Simulation summary

crystal; space group; system; theory; remark; result
BaPb2P2; P-3m1; -; r²SCAN; -; average volume per atom 31.6 A^3/atom
MgSnN2; No. 122; -; PET-OMAD-S+D3(BJ) (machine-learned potential); -; lowest ω_opt(Γ) (< 0 if imaginary) 158.8 cm-1
MgPbSn; Fmmm; on the lattice of AgPbSn; r²SCAN; -; "mean nearest-neighbor separation 3.020 Å; mean distance between the magnesium site and the 10 closest atoms 3.046 Å"
NaLaSn2O6; No. 225; at 12 GPa; PBEsol; -; calculated direct gap E_g,dir 2.127 eV
BaHg2As2; No. 139; +2.4% uniaxial strain along [110]; PBE+D3+SOC; -; density of electronic states g(E) within roughly 0.2 eV on either side of the Fermi level 0.374 states/eV per atom
Si4C3Ge; No. 115; -; LDA; -; formation energy 0.08 eV atom⁻¹
ZnGeTi2O6; No. 146; -; r2SCANh; -; calculated direct gap E_g,dir 2.862 eV
ordered Mg0.5Zn0.5Cl2; No. 115; +2% uniaxial strain along [110]; HSE06@PBE; -; calculated bandgap energy 5.60 eV
Al2Co; No. 139; -; PBEsol; -; average volume per atom 12.6 A^3/atom
ordered NbS0.75Se1.25; No. 156; +3% biaxial strain in the (0001) plane, other dimensions held; GFN1-xTB (tight binding); -; "E(ε) − E(0) 13.34 meV atom⁻¹; mean in-plane stress σ_∥ (positive = tensile) 3.679 GPa"
PHF2; P212121; -; r2SCAN+D3(BJ); -; "unit cell dimension a 4.265 Å; lattice constant b 6.099 Å; c lattice constant 7.501 Å; ρ 2.382 g cm⁻³; mean nearest-neighbor separation 1.507 Å; minimum distance from F to its nearest neighbors 1.600 Å"
Sb2SeTe2; No. 160; -; LDA; doubtful: it includes the strain energy of another functional's geometry; formation energy -0.13 eV atom⁻¹
In5GaN6; P31m; -; LDA; -; "unit cell dimension a 5.972 Å; c lattice constant 5.576 Å; ρ 7.017 g cm⁻³; mean nearest-neighbor separation 2.050 Å; minimum distance from In to its nearest neighbors 2.118 Å; longest In–neighbour distance in the first coordination sphere 2.162 Å"
As2PI; R-3m; at 4.5 GPa; PBE; -; "unit cell dimension a 3.998 Å; c lattice constant 18.89 Å; ρ 5.861 g cm⁻³; mean nearest-neighbor separation 2.688 Å; mean distance between the arsenic site and the 3 closest atoms 2.554 Å"
LaGa2N3; No. 164; -; PBEsol; -; elastic stiffness constant C44 56.46 GPa
BaSrHf2O6; No. 123; -; r²SCAN; -; average volume per atom 14.1 A^3/atom